Simulation summary

Within TPSSh, monoclinic OsHBr₆ (C2/m, monoclinic) (under 2 GPa pressure) is found to have a theoretical band gap E_g of 0.89 eV.

rhombohedral ordered Ga₀.₄Al₀.₆P₀.₄Sb₀.₆ (R3m, rhombohedral) (under 6 GPa pressure) was studied in DFT-HSE06, where its theoretical smallest direct gap equals 1.197 eV.

trigonal ordered Sr₀.₅Ca₀.₅AuAl (P-3m1, trigonal) (same cell size and shape as SrCaAu₂Ga₂) was studied in DFT-HSE06, where its theoretical band gap E_g equals 0.00 eV.

Within DFT-PBEsol, trigonal ZrTi₂Ni₃Si₃ (P3m1, trigonal) (biaxial ε_∥ = +3%, (0001) plane) is found to have a cell volume per atom of 15.2 Å^3/atom.

NaGaGeSe2S2 (C2) was studied in vdW-DF3-opt2, where its CBM effective mass equals 0.35 m₀.

rhombohedral La₃FeBi (R3m, rhombohedral) was studied in DFT-PBEsol, where its cell volume per atom equals 28.0 Å^3/atom.

orthorhombic WPt₂ (Immm, orthorhombic) (under 4 GPa pressure) was studied in EAM (force field), where its lowest zone-center optical phonon frequency (negative if imaginary) equals 71.52 cm⁻¹.

hexagonal Ti₆Zn₂C (P-62m, hexagonal) was studied in r2SCAN+SOC, where its theoretical band gap E_g equals 0.00 eV.